PBE0-D3(BJ)//ωB97X-D3(BJ) gives the pre-reaction complex of the gas-phase silylation MoF$_{5}$ + SiHCl$_{3}$ → Mo(SiCl$_{3}$)F$_{4}$ + HF (spin-1/2 state) (remark: not checked against measurements) a ΔH(298 K) relative to separated reactants of -21.0 kJ/mol.